Computed values

When In2SSe2 (Cm) is calculated with PBEsol (remark: doubtful), the static dielectric constant ε_0 is 13.1.
When RbBrF2 (P6_3/mmc) is calculated with r2SCAN, the static dielectric constant ε_0 is 5.1.
When AcScF6 (R-3m) (at 8 GPa) is calculated with r2SCAN, the static dielectric constant ε_0 is 14.0.
When Ca2Al2O5 (Ima2) is calculated with r2SCAN, the static dielectric constant ε_0 is 11.6.
We ran PBEsol on K2ThSnS4 (P2/m) (on the lattice of Tl2ThSnS4) and found that its static dielectric constant ε_0 is 20.2.
When NaInSnF6 (P312) is calculated with PBEsol, the static dielectric constant ε_0 is 9.4.
When ZnAl2Se4 (P-42m) (+1.5% uniaxial strain along [110]) is calculated with r2SCAN, the static dielectric constant ε_0 is 8.6.
When KNa2MgH5 (Immm) is calculated with PBEsol, the static dielectric constant ε_0 is 9.7.